{"formula": "low-cristobalite SiO2(101) carrying 4.9 single silanol (≡Si–OH) sites per nm²", "case": "etch step (*O)3SiCl + HF(g) + H2O(g) → (*O)3SiF + HCl(g) + H2O(g) (HF replacing Cl, with H2O as the proton's relay), 1.63 nm² cell", "xc": "r2SCAN+rVV10", "shift in the out-of-plane dipole per cell relative to the pre-step surface (positive toward vacuum, after reaction and loss of any volatile product) [e Å]": 0.05}
{"formula": "(21-33) twin-matrix interface in HCP rhenium", "xc": "r2SCAN + Landauer transport", "remark": "this method missed its lab check", "AR [fΩ m²]": 1.02, "electron reflection coefficient R (mean) [%]": 55.5, "Landauer conductance per unit cross-sectional area [×10¹⁵ S/m²]": 0.5440}
{"formula": "a-InGaZnO (In:Ga:Zn = 5:1:6)", "case": "O atom (neighbours Zn at 1.92 Å (which has 4 O), In at 2.15 Å (5 O), In at 2.25 Å (6 O), In at 2.33 Å (6 O)), defect-free, quenched sample 4, 1 eV broadening, energy scale calibrated to ZnO's measured peak", "xc": "r2SCAN with half a core hole", "remark": "not checked against measurements; a learned potential made the glass", "O K-edge absorption cross section at the 1st of 3 peaks [Mb]": 1.17, "σ_abs at O K-edge peak 2 of 3 [Mb]": 1.07, "oxygen K-edge X-ray absorption cross section at peak 3 of 3 [Mb]": 0.42}
{"formula": "baddeleyite (zirconium dioxide)", "case": "substitutional Si on the Zr site, charge 0", "xc": "r2SCAN meta-GGA", "remark": "such values missed their lab check", "initial-state O 1s core-level binding energy shift relative to the pristine crystal for an atom 1.6 Å from the defect center [eV]": 0.49, "O 1s BE(defective) − BE(pristine), initial state only, 2-atom mean for the lower-valued of 2 kinds of site at 1.7 Å from the defect centre [eV]": 0.43, "initial-state O 1s core-level binding energy shift relative to the pristine crystal for an atom 1.7 Å from the defect center (higher value of 2 inequivalent site types at that distance) [eV]": 0.57, "initial-state O 1s core-level binding energy shift relative to the pristine crystal for an atom 2.8 Å from the defect center [eV]": -0.44, "initial-state E_B(defective) − E_B(pristine) for O 1s, averaged over 2 atoms 3.0 Å from the defect center [eV]": -0.60, "initial-state O 1s core-level binding energy shift relative to the pristine crystal for an atom 3.2 Å from the defect center [eV]": 0.05}
{"formula": "post-reactive complex for Al(C2H5)3 + Si2H6 → AlH(C2H5)2 + CH3CH2SiH2SiH3 (ligand exchange, gas phase)", "case": "singlet", "xc": "PW6B95-D3(BJ)//ωB97X-D3(BJ)", "remark": "not checked against measurements", "ΔH(298 K) relative to separated reactants [kJ/mol]": -38.4}
{"formula": "Mn_2/m-HfO2(-111) (clean surface)", "case": "lowest form found, unreacted with the surface", "xc": "HSE06+D3(BJ)//r2SCAN+rVV10", "remark": "the same calculation in r2SCAN+rVV10 missed its lab check", "E_b/n relative to isolated gas-phase atoms (positive = bound) [eV]": 1.44}
{"formula": "AlN (wurtzite), Dy content 8.33% of cation sites", "case": "stress-free, one quasi-random Al44Dy4N48 cell, single domain", "xc": "GGA-PBEsol", "remark": "not checked against measurements", "stiffness matrix element C11 [GPa]": 334, "stiffness matrix element C12 [GPa]": 136, "stiffness matrix element C13 [GPa]": 115, "stiffness matrix element C33 [GPa]": 304, "stiffness matrix element C44 [GPa]": 99}
{"formula": "As dangling bond (backed by one Al, one Ga and one In) with O in place of the As near the interface of Al2O3 on As-terminated In0.5Ga0.5As(001)", "case": "0.8 Å into the In0.5Ga0.5As from interface 2, the lower As-terminated (001) face of In0.5Ga0.5As against Al2O3", "xc": "HISS", "remark": "one site in one model; shallow levels aren't counted", "equilibrium charge state with E_F = E_VBM of In0.5Ga0.5As [e]": 0.00, "charge state with the lowest formation energy for E_F at the CBM of In0.5Ga0.5As [e]": -2}
{"formula": "Σ3 [1-10] tilt ATGB in fcc Ir with (552) and (112) terminating planes", "xc": "GGA-PBEsol", "remark": "the same calculation in r2SCAN missed its lab check", "σ_GB (grain boundary energy) [J m-2]": 0.813}
{"formula": "one H2S molecule on free-standing monolayer h-BN with a four-atom hole (one N and its three neighbours) whose 6 rim atoms are replaced by O", "xc": "transition-state theory on HSE06-D3(BJ) on r2SCAN+rVV10 geometries", "remark": "not checked against measurements; rough, by a factor of ten or more; no tunnelling", "log10 of the crossing frequency in s⁻¹ through a single pore from the gas at 1 bar, 25 °C": -36.4, "log10 of the crossing frequency in s⁻¹ through a single pore from the gas at 1 bar, 400 °C": -13.8}
{"formula": "clean Mo(110)", "case": "one impact of a neutral 5 eV Cl atom, incident along the normal, aimed at a point 0.1 Å from the highest Mo atom, on a line that passes 0.10 Å from Mo at the top and 1.47 Å from Mo 2.1 Å below the top, slab at 0 K, depths below the host's highest atom, negative above it", "xc": "r2SCAN molecular dynamics", "remark": "one trajectory, not a mean", "projectile kinetic energy at 69.9 fs [eV]": 2.14, "projectile kinetic energy at 89.8 fs [eV]": 1.50}
{"formula": "Al3 Ni1", "sg": "No. 62", "case": "r2SCAN structure, axes c < a < b", "xc": "LAK + Boltzmann transport with a constant mean free path", "remark": "the same calculation in r2SCAN missed its lab check", "apparent charge-carrier density from the modulus of the mean Hall constant at 295 K [×10²² cm⁻³]": 1.53, "295 K Hall mobility per nm of MFP [cm² V⁻¹ s⁻¹]": 2.64}
{"formula": "free pair of neutral potassium and indium atoms", "case": "lowest electronic state found, relative to the separate atoms", "xc": "scalar-relativistic MP2", "remark": "not checked against measurements", "interaction energy at a separation of 0.3 Å [eV]": 6462.1, "interaction energy at a separation of 0.35 Å [eV]": 4360.6, "interaction energy at a separation of 0.4 Å [eV]": 3061.3, "interaction energy at a separation of 0.45 Å [eV]": 2223.5, "interaction energy at a separation of 0.5 Å [eV]": 1659.3, "interaction energy at a separation of 0.6 Å [eV]": 976.8}
{"formula": "clean W(110)", "case": "(cyclopentadienyl)tris(dimethylamido)hafnium adsorbed on a full inhibitor layer of butanal (bound by butanal → C4H7O* + ½ H2; 4.0 per nm²), less one molecule per cell,, 1.48 nm² cell, gas at 10 Pa", "xc": "transition-state theory on optB88-vdW//r2SCAN+rVV10", "remark": "not checked against measurements; with estimated vibrations", "base-10 logarithm of the equilibrium fractional coverage of the intact adsorbate at 250 °C, without reactions": -5.1}
{"formula": "orthorhombic nickel monosilicide", "sg": "No. 62", "case": "V_Ni-mediated W_Ni diffusion, path: the lowest for long-range travel along one line", "xc": "r2SCAN meta-GGA", "remark": "a rival form or path lies close; not checked against measurements", "lowest principal value of the migration dipole tensor, P_saddle − ⟨P_ground⟩ with the ground state averaged over its orientations (positive when it dilates the lattice) [eV]": -17.3, "intermediate principal value of the saddle-point elastic dipole tensor relative to the orientation-averaged ground state (positive = expansive) [eV]": -3.3, "largest principal value of the saddle-point elastic dipole tensor relative to the orientationally averaged ground-state dipole tensor (positive for lattice expansion) [eV]": 15.8}
{"formula": "Se on Zr's site in free-standing monolayer 1T-ZrSe2", "xc": "r2SCAN+rVV10", "remark": "the carrier is lower when delocalised; one charge is never the lowest in HSE06 (negative U); such values missed their lab check", "acceptor ionization energy (1−/0) [eV]": 1.22, "(1−/0) defect level below the bottom of the conduction band [eV]": -0.38, "(0/-1) transition level referenced to vacuum [eV]": -4.77, "(2−/1−) defect level above the top of the valence band [eV]": 0.95, "(2−/1−) defect level below the bottom of the conduction band [eV]": -0.11, "(-1/-2) transition level referenced to vacuum [eV]": -5.04}
{"formula": "reaction Cu(Cp)* + O* → Cu* + cyclo[CH(O)CHCHCHCH]* on Cu(111)", "xc": "RPBE//rev-vdW-DF2", "remark": "the saddle is only one stage's, and another may be higher; DFT didn't follow the whole path; the top lies below the separated reactants or products", "E_act vs. separately adsorbed reactants [eV]": 1.17}
{"formula": "amorphous InGaZnO4 with 6.9 OH per nm²", "case": "reaction [C4H9S]* + HfCl4 → Cl* + [C4H9S]HfCl3 at a full inhibitor layer of butanethiol (bound by BuSH + OH* → C4H9S* + H2O; 5.2 per nm²), less one molecule per cell,, 1.16 nm² cell", "xc": "HSE06-D3(BJ)//r2SCAN+rVV10", "remark": "not checked against measurements; from a constrained structure, not a true saddle; one patch of a glass that a learned potential made; the products lie above the transition state; the slab has a lower form; the top may be a constrained point on the way into the layer", "ΔE‡ relative to the separated reactants [eV]": -0.34}
{"formula": "amorphous Si3N4 with surface densities of 4.3 NH2 and 4.3 NH per nm²", "case": "reaction N-H* + Ru(tmm)(CO)3 → N-Ru(CO)3(tmm·H)* (Ru(tmm)(CO)3 = tricarbonyl(trimethylenemethane)ruthenium) at a full inhibitor layer of butyltrihydroxysilane (bound by Si(nBu)(OH)3 + NH2* → SiC4H11O3* + NH3; 3.4 per nm²), less one molecule per cell,, 1.16 nm² cell", "xc": "ωB97M-V//r2SCAN+rVV10", "remark": "not checked against measurements; its edge-sharing tetrahedra may be unusually reactive; one patch of a glass that a learned potential made; the reference layer relaxed to a lower form; the slab has a lower form", "ΔE‡ relative to the separated reactants [eV]": 1.33, "reaction barrier from the adsorbed state [eV]": 2.13, "TS energy on the inhibited surface relative to that on the uninhibited surface, each at its best site [eV]": 0.78, "final-state energy with products adsorbed, relative to reactants at infinite separation [eV]": 0.47}
{"formula": "amorphous In-Ga oxide (In:Ga = 1:2)", "case": "In atom (bonded to 6 O at 2.09 to 2.24 Å), defect-free, quenched sample 1", "xc": "HSE06 on r2SCAN geometries", "remark": "such values missed their lab check, which had only other elements; a learned potential made the glass", "C_Q(¹¹⁵In) [MHz]": 179}
{"formula": "SiH2 adsorbed on the clean, buckled-dimer Ge(100)-p(2×2) surface", "case": "coverage 0.78 per nm², intact", "xc": "ωB97M-V//r2SCAN+rVV10", "remark": "the same calculation in r2SCAN+rVV10 missed its lab check", "adsorption energy (negative if bound) [eV]": -2.83}
{"formula": "an isolated pair of neutral Sc and Nb atoms", "case": "lowest electronic state found, head-on collision, by centre-of-mass energy", "xc": "scalar-relativistic PBE0", "remark": "not checked against measurements", "distance of closest approach r_0 at E = 1000 eV [angstrom]": 0.572, "distance of closest approach r_0 at E = 3000 eV [angstrom]": 0.3923}
{"formula": "Hf on In's site with added H near the interface of amorphous HfO2 on amorphous In2O3", "case": "3.0 Å into the amorphous In2O3 from interface 1", "xc": "HSE06 hybrid DFT", "remark": "one site in one model", "net spin moment of the cell at charge +4 [Bohr magnetons]": 0.00}
{"formula": "an O vacancy holding two H in amorphous Ga-Zn oxide (Ga:Zn = 1:2)", "case": "mean over sites", "xc": "HISS", "remark": "a learned potential made the glass; not checked against measurements", "(0/2+) defect level below the bottom of the conduction band [eV]": 0.41, "depth of the ε(+2/0) transition level below the CBM, after any downhill hop at each charge [eV]": 0.43}